First-principles data

| Formula | Space group | Theory | Calculated density [g cm⁻³] | Energy above the convex hull of competing phases [meV/atom] | Cohesive energy per atom [eV atom⁻¹] |
|---|---|---|---|---|---|
| Sr2FeRuO4 | I4/mmm, no. 139 | DFT-r2SCAN | 5.87 | 202 | 5.29 |